DFT results

CaNi4O8 (R-3m), -1.5% uniaxial strain along [0001], other dimensions held | PBEsol | min. optical phonon freq. at Γ (imag. as negative): 141.7 1/cm
tetragonal CaLu2AlO (P4/mmm) | HSE12s | min. optical phonon freq. at Γ (imag. as negative): 97.18 1/cm